Calculated properties

Compound, Symmetry, Case, Method, Work function [eV]
titanium tungsten nitride TiWN₂, "P6₃/mmc, hexagonal", (10-10) facet, r2SCAN, 3.8